crystal  space group  theory  lowest q = 0 optical phonon frequency ν_opt (minus sign if imaginary) [cm-1]
PtZnSn2  P-3m1  PET-OMAD-S (machine-learned potential)  74.36
TaNbC2  #123  PBEsol  181.1
PdNiGe2  #31  PET-OMat-S (machine-learned potential)  82.86
MgFeO2  #166  MACE-MPA-0 (machine-learned potential)  145.0